Relaxed structures from a DFT study of In on Al's site in Ga7AlAs8 (F-43m)

They can include metastable forms and reference structures, such as a clean host or a free molecule. Learned potentials proposed many of the starting structures, and made any amorphous part.

A periodic cell (Al3As32Ga28In), relaxed in r2SCAN:
64
Lattice="0 11.3396 0 -11.3396 0 0 0 0 11.3396" pbc="T T T"
Al -0.001 5.665 0.001
Al -5.67 11.335 0.001
As -7.089 1.406 1.401
As -1.413 1.417 1.414
As -9.93 4.246 1.401
As -4.249 4.252 1.413
As -7.085 7.088 1.415
As -1.399 7.096 1.399
As -9.918 9.922 1.413
As -4.238 9.936 1.399
Ga -8.504 0.002 2.831
Ga -2.831 0.004 2.831
Ga -11.334 2.832 2.832
Ga -5.667 2.811 2.807
Ga -8.524 5.667 2.808
Ga -2.805 5.672 2.804
Ga -11.331 8.504 2.83
Ga -5.662 8.532 2.804
As -7.163 4.172 4.171
As -1.414 4.251 4.249
As -4.164 7.172 4.162
As -7.086 9.921 4.249
As -1.399 9.937 4.237
As -9.937 1.399 4.251
As -4.253 1.415 4.253
As -9.92 7.083 4.252
Ga -8.525 2.812 5.665
Ga -2.809 2.811 5.668
Ga -11.338 5.669 5.669
In -5.661 5.676 5.657
Ga -8.525 8.527 5.669
Ga -2.804 8.532 5.661
Ga -5.668 11.337 5.669
Al -0.001 11.334 5.669
As -7.087 1.417 7.085
As -1.401 1.405 7.088
As -9.919 4.25 7.085
As -1.416 7.089 7.085
As -9.93 9.935 7.088
As -4.247 9.921 7.085
As -4.175 4.174 7.161
As -7.163 7.16 7.162
Ga -8.503 0.001 8.502
Ga -2.832 0.003 8.504
Ga -11.334 2.833 8.502
Ga -5.667 2.812 8.523
Ga -8.525 5.669 8.524
Ga -2.809 5.667 8.524
Ga -11.333 8.504 8.503
Ga -5.669 8.527 8.523
As -9.922 1.413 9.92
As -4.252 1.4 9.937
As -1.401 4.247 9.93
As -7.086 4.25 9.918
As -9.938 7.083 9.938
As -4.252 7.084 9.919
As -7.088 9.935 9.93
As -1.414 9.921 9.916
Ga -8.504 2.832 11.333
Ga -2.832 2.832 11.334
Ga -5.669 5.669 11.337
Ga -8.504 8.504 11.332
Ga -2.831 8.504 11.331
Ga -11.338 11.337 11.336

A periodic cell (Al7As64Ga56In), relaxed in r2SCAN:
128
Lattice="-11.3396 0 11.3396 0 11.3396 11.3396 -11.3396 11.3396 0" pbc="T T T"
Ga 0.001 0 -0.001
Ga -5.669 5.669 0.002
As -1.416 1.417 1.416
As -4.249 4.251 1.418
As -7.088 7.089 1.417
As -9.922 9.922 1.417
Ga -2.833 0 2.833
Ga -5.672 2.836 2.834
Ga -11.34 8.506 2.833
As -1.417 4.251 4.249
As -12.742 9.938 4.25
As -7.089 9.922 4.25
As -9.938 12.742 4.25
As -4.251 1.419 4.25
As -7.086 4.255 4.252
As -9.921 7.09 4.25
As -4.254 7.086 4.254
Ga -5.669 0.003 5.668
Ga -8.504 2.836 5.666
Ga -2.834 2.836 5.672
Ga -11.336 5.67 5.669
Al -5.669 5.669 5.669
Ga -0.002 5.669 5.669
Ga -14.15 8.528 5.666
Ga -8.504 8.505 5.672
Al -11.339 11.34 5.673
Ga -5.67 11.336 5.67
Ga -8.528 14.151 5.665
As -7.088 1.418 7.087
As -9.921 4.252 7.089
As -4.253 4.255 7.085
As -12.756 7.086 7.085
As -7.084 7.086 7.084
As -1.417 7.089 7.088
As -15.592 9.924 7.086
As -9.922 9.924 7.086
As -4.25 9.922 7.089
As -12.756 12.757 7.086
As -7.085 12.757 7.085
As -9.922 15.592 7.086
Ga -8.505 0.001 8.505
Ga -11.339 2.834 8.506
Ga -5.667 2.836 8.503
Ga -14.152 5.667 8.527
Ga -8.504 5.674 8.504
Ga -2.834 5.668 8.504
Ga -17.011 8.528 8.527
Ga -11.336 8.505 8.502
Ga -5.672 8.505 8.504
Ga -14.174 11.344 8.504
Ga -8.504 11.339 8.503
Ga -11.342 14.175 8.504
Ga -5.665 14.151 8.527
Ga -8.528 17.013 8.528
As -9.922 1.417 9.922
As -12.742 4.252 9.936
As -7.089 4.252 9.921
As -15.592 7.086 9.924
As -9.923 7.088 9.922
As -4.251 7.09 9.921
As -18.428 9.937 9.935
As -12.756 9.923 9.921
As -7.087 9.924 9.921
As -1.417 9.922 9.922
As -4.25 12.742 9.938
As -15.592 12.758 9.922
As -9.922 12.758 9.922
As -12.757 15.593 9.921
As -7.086 15.592 9.922
As -9.937 18.43 9.937
Ga -14.172 2.834 11.338
Ga -8.506 2.834 11.339
Al -11.339 5.675 11.339
Ga -5.669 5.67 11.336
Ga -19.844 8.507 11.338
Ga -14.174 8.506 11.341
Ga -8.503 8.505 11.336
Ga -2.834 8.506 11.34
Al -17.004 11.338 11.338
Ga -11.339 11.34 11.339
Al -5.674 11.339 11.339
Ga -14.174 14.176 11.336
Ga -8.504 14.175 11.342
Al -11.338 17.005 11.338
As -9.936 4.252 12.742
As -4.25 9.938 12.742
As -18.427 12.742 12.739
As -12.74 18.429 12.739
As -12.756 7.088 12.755
As -7.086 7.086 12.756
As -15.591 9.923 12.757
As -9.921 9.923 12.756
As -12.756 12.759 12.756
As -7.086 12.757 12.755
As -15.593 15.594 12.756
As -9.922 15.593 12.756
Ga -17.011 14.15 14.15
Ga -14.149 17.013 14.149
Ga -11.338 2.834 14.171
Ga -14.174 5.673 14.174
Ga -8.526 5.667 14.152
Ga -17.006 8.505 14.174
Ga -11.342 8.506 14.174
Ga -5.666 8.527 14.151
Ga -19.845 11.341 14.171
Ga -14.174 11.338 14.173
Ga -8.504 11.344 14.174
Ga -11.336 14.176 14.174
Ga -8.504 17.008 14.173
As -18.501 15.515 15.515
As -15.513 18.503 15.514
As -9.924 7.086 15.592
As -12.757 9.923 15.591
As -7.086 9.923 15.591
As -15.593 12.755 15.593
As -9.923 12.758 15.592
As -12.756 15.594 15.592
Ga -14.174 8.505 17.006
Ga -8.527 8.527 17.01
Al -11.338 11.338 17.004
Ga -14.15 14.15 17.011
In -17.009 17.011 17.008
As -9.935 9.937 18.428
As -12.74 12.741 18.427
As -15.516 15.515 18.501
As -18.504 18.505 18.504
Ga -11.339 8.507 19.844
Ga -14.172 11.34 19.845

A periodic cell (Al3As32Ga28In), relaxed in HSE06:
64
Lattice="0 11.3396 0 -11.3396 0 0 0 0 11.3396" pbc="T T T"
Ga -11.338 11.338 0
As -7.086 1.403 1.401
As -1.416 1.421 1.414
As -9.932 4.25 1.4
As -4.248 4.251 1.416
As -7.084 7.086 1.415
As -1.399 7.09 1.398
As -9.916 9.921 1.414
As -4.245 9.937 1.398
Ga -8.503 0.002 2.834
Ga -2.83 0.001 2.83
Ga -11.334 2.832 2.833
Ga -5.671 2.814 2.81
Ga -8.521 5.664 2.81
Ga -2.809 5.675 2.808
Ga -11.334 8.505 2.83
Ga -5.661 8.527 2.807
As -4.249 1.418 4.247
As -7.154 4.182 4.184
As -1.416 4.251 4.247
As -9.918 7.086 4.248
As -4.174 7.163 4.174
As -7.083 9.92 4.248
As -1.399 9.937 4.245
As -9.936 1.399 4.254
Ga -5.666 0 5.664
Ga -8.522 2.813 5.665
Ga -2.811 2.814 5.67
Ga -11.338 5.669 5.664
In -5.66 5.676 5.66
Ga -8.522 8.525 5.669
Ga -2.808 8.527 5.662
Al 0 11.335 5.672
As -7.083 1.417 7.083
As -1.403 1.404 7.086
As -9.92 4.252 7.082
As -1.415 7.085 7.083
As -9.931 9.933 7.087
As -4.25 9.921 7.082
As -4.184 4.181 7.154
As -7.155 7.153 7.154
Ga -8.502 0.002 8.501
Ga -2.834 0 8.502
Ga -11.334 2.833 8.501
Ga -5.666 2.814 8.522
Ga -8.522 5.67 8.522
Ga -2.811 5.666 8.521
Ga -11.336 8.502 8.503
Ga -5.669 8.525 8.521
As -9.921 1.416 9.921
As -4.253 1.399 9.934
As -1.402 4.249 9.929
As -7.084 4.252 9.92
As -9.936 7.083 9.934
As -4.25 7.085 9.919
As -7.088 9.933 9.929
As -1.414 9.922 9.918
Ga -8.502 2.834 11.335
Ga -2.835 2.833 11.332
Ga -5.665 5.669 11.338
Al 0 5.665 11.337
Ga -8.503 8.502 11.333
Ga -2.831 8.505 11.334
Al -5.671 11.335 11.337

A periodic cell (Al3As32Ga28In), relaxed in DD-RSH-CAM:
64
Lattice="0 11.3396 0 -11.3396 0 0 0 0 11.3396" pbc="T T T"
Al 0 5.665 0.001
Al -5.669 11.335 0.001
As -7.084 1.4 1.396
As -1.413 1.417 1.413
As -9.936 4.251 1.396
As -4.249 4.252 1.413
As -7.085 7.088 1.414
As -1.395 7.09 1.394
As -9.918 9.923 1.413
As -4.244 9.941 1.394
Ga -8.504 0.001 2.832
Ga -2.831 0.003 2.83
Ga -11.335 2.831 2.833
Ga -5.668 2.811 2.807
Ga -8.524 5.666 2.807
Ga -2.806 5.672 2.805
Ga -11.332 8.504 2.829
Ga -5.663 8.531 2.805
As -7.159 4.176 4.178
As -1.414 4.252 4.249
As -4.167 7.168 4.165
As -7.085 9.922 4.249
As -1.394 9.941 4.243
As -9.94 1.395 4.254
As -4.251 1.416 4.251
As -9.919 7.085 4.251
Ga -8.525 2.811 5.666
Ga -2.808 2.811 5.669
Ga -11.338 5.669 5.668
In -5.661 5.677 5.657
Ga -8.524 8.527 5.669
Ga -2.805 8.531 5.661
Ga -5.668 11.337 5.668
Al -0.001 11.335 5.668
As -7.086 1.417 7.084
As -1.396 1.399 7.083
As -9.919 4.251 7.085
As -1.415 7.089 7.085
As -9.936 9.94 7.083
As -4.247 9.921 7.085
As -4.181 4.178 7.156
As -7.158 7.155 7.157
Ga -8.502 0 8.502
Ga -2.833 0.002 8.504
Ga -11.335 2.833 8.502
Ga -5.668 2.811 8.524
Ga -8.526 5.669 8.525
Ga -2.808 5.666 8.523
Ga -11.334 8.503 8.504
Ga -5.67 8.527 8.523
As -9.921 1.415 9.919
As -4.256 1.396 9.94
As -7.085 4.25 9.919
As -1.396 4.252 9.936
As -9.941 7.08 9.941
As -4.251 7.085 9.918
As -7.083 9.939 9.936
As -1.414 9.922 9.916
Ga -8.504 2.832 11.334
Ga -2.832 2.831 11.334
Ga -5.669 5.669 11.337
Ga -8.505 8.503 11.333
Ga -2.83 8.505 11.332
Ga -11.338 11.337 11.336
